| Formula | Space group | System | Method | Result |
|---|---|---|---|---|
| indium aluminum selenide InAlSe3 | Cc, no. 9 | - | r²SCAN+D3(BJ) | lattice constant a 3.923 Å; lattice constant b 20.30 Å; lattice constant c 6.434 Å |
| Sc2HfRh9 intermetallic | P4/mmm, no. 123 | Zr substitutional on Sc (Zr_Sc), 1/8 substitution | r2SCAN meta-GGA | lattice constant a 3.909 Å; lattice constant c 11.71 Å; mean distance from the doped site to its 12 nearest neighbours 2.772 Å; change in volume per atom 0.219 % |
| lanthanum yttrium lutetium oxide LaY2Lu3O9 | Cm, no. 8 | - | HSE06 hybrid DFT | lattice constant a 14.07 Å; lattice constant b 3.473 Å; lattice constant c 8.641 Å |
| lutetium cadmium sulfide LuCd17S18 | R3m, no. 160 | - | r2SCAN meta-GGA | lattice constant a 12.55 Å; lattice constant c 20.43 Å |
| Ca4PdAg | P4/mcc | - | r2SCAN meta-GGA | lattice constant a 7.276 Å; lattice constant c 6.665 Å |
| NbPd2Al | P4/mmm | Si substituting for Al, 1 in 8 | r2SCAN meta-GGA | lattice constant a 2.874 Å; lattice constant c 7.290 Å; mean distance from the doped site to its 12 nearest neighbours 2.659 Å; change in volume per atom -0.250 % |
| Cr3C2 (chrome carbide) | Cmcm, no. 63 | Fe substitutional on Cr (Fe_Cr) (site 2 of 2), 1/18 substitution | r2SCAN meta-GGA | lattice constant a 2.802 Å; lattice constant b 9.142 Å; lattice constant c 6.860 Å; mean distance from the doped site to its 4 nearest neighbours 2.034 Å; change in volume per atom -0.336 % |
| Ru4FeIr4 intermetallic | I4/mmm, no. 139 | - | DFT (PBEsol) | lattice constant a 8.008 Å; lattice constant c 3.761 Å; density 16.92 g/cm³; mean distance to the nearest neighbour 2.642 Å; shortest distance between two atoms 2.622 Å |